WC run on Al3Rh2Fe (P4/mmm, tetragonal) finished: D(E) averaged from about 0.2 eV below to about 0.2 eV above EF = 0.529 states/eV per atom
HSE06 run on Cu3Au-type Cu3Pd finished: computed VBM–CBM gap = 0.00 eV [experiment: Cu3Pd (Fm-3m): band gap 0 eV (a metal, no gap)]